Sc2In2AlN5 in R3m, -0.75% uniaxial strain along [0001] by PET-OMAD-S (machine-learned potential) => E_strain 0.737 meV/atom, uniaxial stress (tension positive) -2.771 GPa
Sb2SeTe2, sheet, -1.5% biaxial strain in its plane by PBEsol => E_strain 3.759 meV/atom, mean normal membrane stress (tension positive) -1.335 N/m
WMoGe2Si2 in Amm2, +2% biaxial strain in the (001) plane by r2SCAN => E_strain 15.75 meV/atom, average of the two in-plane principal stresses (tension taken as positive) 8.544 GPa
C3 Hf2 Ti1 in P2/m, #10, -3.6% biaxial strain parallel to (001) by SCAN (remark: doubtful: it includes the strain energy of another functional's geometry) => E_strain 66.00 meV/atom
Ba3 O9 Ti2 Zr1 in Cmmm, #65, -0.8% biaxial strain parallel to (001) by r2SCAN => E_strain 2.109 meV/atom, average of the two in-plane principal stresses (tension taken as positive) -2.954 GPa
In1 N4 Sc2 Y1 in I-4m2, #119, [001] axis strained uniaxially by -2% by MACE-MPA-0 (machine-learned potential) => E_strain 4.295 meV/atom, uniaxial stress (tension positive) -5.582 GPa
O5 Ti1 W1 in Pm, #6, uniaxial strain ∥ [001]: -3.6%, transverse dimensions constant by PBEsol => E_strain 12.06 meV/atom, uniaxial stress (tension positive) -9.211 GPa
Dion–Jacobson layered perovskite CsLaNb2O7, [100] axis strained uniaxially by -2% by PET-MAD-S 1.6 (machine-learned potential) => E_strain 4.451 meV/atom, uniaxial stress (tension positive) -4.200 GPa